r2SCAN+rVV10 run on a-SiC:H (42 at.% H, Si40C44H60), reaction Si-CH3 + HBr → Si-Br + CH4 of one molecule with one Si-CH3 bond, at one 1.89 Å bond picked as typical, with the attacked Si bonded to 4 C, and the leaving C to 3 H and 1 Si at angles of 111°, 111° and 112° to the bond (remark: barely checked against measurements; the glass is a bond-switching model; probably about 0.2 eV too low, to judge by coupled cluster on molecules) finished: relative TS energy ΔE_TS (w.r.t. the gas-phase reactant and guest-free glass) = 1.55 eV, activation energy E_a from the lowest-energy pre-reaction state at the bond = 0.75 eV
r2SCAN molecular dynamics run on gallium antimonide (space group F-43m), PKA on the Sb sublattice, bonded to 4 Ga, 144-atom cell at 0 K, kicked along [-0.08 -1 -0.75], 33° from pointing at a bonded neighbour, on a line that passes 0.7 Å from the Sb atom 4.3 Å ahead (remark: not checked against measurements) finished: stored energy E_stored of the relaxed displacement damage from a primary knock-on atom of 17.2 eV = 3.78 eV